First-principles data

HSE06 on r²SCAN geometries run on a-GaZnO (Ga:Zn = 5:1), O atom (bonded to 3 Ga at 1.84 to 2.01 Å) (the higher in coupling of 2 such), melt-quench model no. 8, without defects (remark: such values missed their lab check; a learned potential made the glass) finished: ¹⁷O quadrupolar coupling constant C_Q = 4.91 MHz
harmonic transition-state theory on r²SCAN+rVV10//rev-vdW-DF2 run on CH3CH2I* → C2H5* + I* on Ru(0001) already carrying 9.8 × 10¹⁴ CO/cm², simulation cell of 1.02 nm² in the surface plane (remark: the same calculation in rev-vdW-DF2 missed its lab check on clean surfaces' barriers) finished: lg(k_fwd/s⁻¹) at 200 °C = 6.4, lg(k_fwd/s⁻¹) at 300 °C = 7.5, lg(k_fwd/s⁻¹) at 400 °C = 8.2, log₁₀(k_−1/s⁻¹), reverse step, per site with θ = 1 for each reacting adsorbate, T = 300 °C = 0.2
PBEsol run on Re ad-cluster of 2 atoms on Ag(111), lowest-energy structure found, unreacted with the surface (remark: the same calculation in r2SCAN+rVV10 missed its lab check) finished: −E_form per atom of the adsorbed cluster, relative to isolated adatoms (positive = stable) = 1.85 eV, ΔE for detaching one adatom to infinite separation on the surface = 3.69 eV, E_form per atom (vs. bulk metal) = 4.47 eV, E_bind per atom, free-atom reference (positive = stable) = 4.32 eV
r²SCAN run on tetragonal NbAs in I4_1md, #109, self-supporting film (orientation (001), thickness 2.95 nm), 20 atomic layers, unlike faces with the top one Nb-terminated, with 8.3 H atoms/nm² adsorbed in an ordered layer on the top face, in a competing nonmagnetic state (remark: its moments are unsure; functionals differ widely on its moments; not relaxed again in its lowest spin state; the magnetic state may be spurious) finished: energy per 21-atom cell relative to the spin state with moments of up to 0.43 μB summing to 0.5 μB = 0.008 eV